Calculated properties

InP, indium-on-phosphorus antisite defect (InP), charge 0, spin 1, about C3v symmetry, nucleus: P with 4 In at 2.56 to 2.57 Å, 4.19 Å from the atom with the most spin, mean of 6 alike by DD-PBE0 on HSE06 geometries (remark: the isotropic part lacks core polarization) → ³¹P isotropic hyperfine interaction a_iso 37.1 MHz, dipolar ³¹P hyperfine coupling T (A∥ = A_iso + 2T) 12.0 MHz
GaP, germanium at the phosphorus position (GeP), charge 0, spin 1/2, about C1 symmetry, nucleus: P with 4 Ga at 2.36 to 2.38 Å, 3.89 Å from the atom with the most spin by DD-PBE0 on HSE06 geometries (remark: sensitive to the k-mesh; the isotropic part lacks core polarization) → ³¹P isotropic hyperfine interaction a_iso 22.1 MHz, dipolar ³¹P hyperfine coupling T (A∥ = A_iso + 2T) 21.3 MHz